formula & space group & case & theory & remark & result & experiment \\
\hline
Ba$_3$Bi$_4$O$_9$ (barium bismuth oxide) & R32 & - & PBEsol & - & hole conductivity effective mass (directional harmonic mean) 0.474 m₀ & - \\
CaMg2As2O8 & P-3 & - & HSE06 & - & mean atomic volume 15 Å^3/atom & - \\
MgLaZnIn$_2$ intermetallic & I4mm & - & PBEsol & - & room-temperature resistivity 22 μΩ-cm & - \\
InGa$_2$AlP$_4$ (indium gallium aluminum phosphide) & P3m1 & - & r²SCAN & - & lowest optical phonon frequency at Γ (imaginary shown as negative) 54.61 cm⁻¹; average κ$_L$ at 300 K 40.87 W/(m K); κ$_L$ (⊥ c, 300 K) 47.30 W/(m K); average lattice thermal conductivity of the isotopically pure crystal at 300 K 41.87 W/(m K) & - \\
Ca$_2$ThTeS$_3$ & Amm2 & - & SevenNet-0 (machine-learned potential) & - & VRH shear modulus G 17.64 GPa; polycrystalline Young's modulus (Hill) 44.91 GPa; largest normal-mode wavenumber at the simulation cell's Brillouin-zone center 255.6 cm⁻¹; mixing enthalpy with respect to Cmmm Ca$_2$ThTe$_4$ and Cmmm Ca$_2$ThS$_4$ 17.18 meV atom⁻¹; Voigt-Reuss-Hill Poisson ratio ν$_{VRH}$ 0.273; v$_L$ (polycrystal) 3.599 km/s & - \\
CdBeSe$_2$ (cadmium beryllium selenide) & Cm & - & r²SCAN & - & electron effective mass m* 0.18 m₀ & - \\
ruthenium(IV) oxide & P4$_2$/mnm & (001) biaxial strain, ε = -2.25% & LDA & - & density of states N(E) averaged over approximately E$_F$ ± 0.2 eV 0.548 states/eV per atom; E$_{strain}$ 16.08 meV atom⁻¹; mean in-plane stress σ$_∥$ (positive = tensile) -11.16 GPa & - \\
TiNiSi$_4$ (titanium nickel silicide) & R$\bar{3}$m & - & PET-OMat-S (machine-learned potential) & - & VRH shear modulus G 63.91 GPa; polycrystalline Young's modulus (Hill) 163.1 GPa; elastic stiffness c11 188.5 GPa; elastic stiffness c12 94.86 GPa; elastic stiffness c13 72.72 GPa; elastic stiffness c33 235.9 GPa & - \\
RbAuH3 & I4/mmm & - & BLYP & - & mean atomic volume 19 Å^3/atom & - \\
Sr2Cu2InSi & P4mm & - & r²SCAN & - & c-axis resistivity–mean free path product 86.29 10⁻¹⁶ Ω m² & - \\
LaCuAlSi$_2$ (lanthanum copper aluminum silicide) & I4mm & - & PET-OMat-S (machine-learned potential) & - & K$_0$ 87 GPa & - \\
PtSeTe & P$\bar{3}$m1 & under uniaxial strain of -1.5% in the [1$\bar{1}$00] direction & BEEF-vdW & - & density of states N(E) averaged over approximately E$_F$ ± 0.2 eV 0.399 states/eV per atom; E$_{strain}$ 1.534 meV atom⁻¹; σ$_{uniaxial}$ (tensile > 0) -1.362 GPa & - \\
CdHgTe2 & I-42d & - & PBEsol+D3(BJ) & - & mean atomic volume 34 Å^3/atom & - \\
VNi intermetallic & P2$_1$/m & under uniaxial strain of -0.8% in the [010] direction & PBEsol & - & lowest optical phonon frequency at Γ (imaginary shown as negative) 132.4 cm⁻¹ & - \\
Mg$_4$ZnS$_5$ (magnesium zinc sulfide) & R$\bar{3}$m & - & HSE06 & - & calculated band-gap energy 2.9 eV & - \\
TaAs & I41md & +1.5% uniaxial strain along [001], other dimensions held & SOGGA11 & - & lowest optical phonon frequency at Γ (imaginary shown as negative) 113.2 cm⁻¹ & - \\
Ti$_3$SSe$_5$ & P3m1 & - & rVV10 & without LO-TO splitting & highest optical phonon frequency at Γ 328 cm⁻¹ & - \\
Sc$_2$RhNi intermetallic & P4/mmm & - & r2SCAN-L & - & mean atomic volume 16 Å^3/atom & - \\
Ag$_4$I$_3$Cl & Pm$\bar{3}$m & - & vdW-DF3-opt2 & - & mean atomic volume 26 Å^3/atom & - \\
Cd$_3$InGa$_8$ intermetallic & P$\bar{4}$m2 & - & r²SCAN & - & mass density 6.795 g/cc; mean nearest-neighbour distance 2.770 angstrom; a-axis lattice constant 6.166 angstrom; unit-cell parameter c 6.492 angstrom; mean interatomic distance between indium and its 16 nearest neighbouring atoms 3.382 angstrom; mean interatomic distance between cadmium and its 16 nearest neighbouring atoms 3.356 angstrom & - \\
platinum(II) sulfide & P4$_2$/mmc & (110) biaxial strain, ε = -0.8% & HSE06 & - & a-axis lattice constant 3.517 angstrom; unit-cell parameter c 6.010 angstrom; mass density 10.15 g/cc; mean nearest-neighbour distance 2.313 angstrom; shortest Pt–neighbor distance in the first coordination shell 2.313 angstrom; maximum first-shell Pt–neighbour separation r$_{max}$ 2.313 angstrom & unstrained PtS (cooperite, P42/mmc): a = 3.47, c = 6.1 Å; unstrained PtS (tetragonal, P42/mmc): density 10.25 g/cm³ (298 K) \\
ZrTi$_3$Si$_4$ (zirconium titanium silicide) & Cm & under uniaxial strain of +1% in the [100] direction & r²SCAN & - & density of states N(E) averaged over approximately E$_F$ ± 0.2 eV 0.355 states/eV per atom; E$_{strain}$ 0.797 meV atom⁻¹; σ$_{uniaxial}$ (tensile > 0) 1.681 GPa & - \\
2H-niobium disulfide & - & under uniaxial strain of +3% in the [11$\bar{2}$0] direction & HSE06+D3(BJ) & - & calculated band-gap energy 0.0 eV & unstrained NbS2 (2H, P63/mmc): band gap 0 eV (a metal, no gap) \\
Lu$_3$Sc$_3$TaO$_{12}$ (lutetium scandium tantalum oxide) & R3 & - & optB88-vdW & doubtful: the average over energy may be far from the value at the Fermi level itself, and can even change the other way & density of states N(E) averaged over approximately E$_F$ ± 0.4 eV 0.564 states/eV per atom & - \\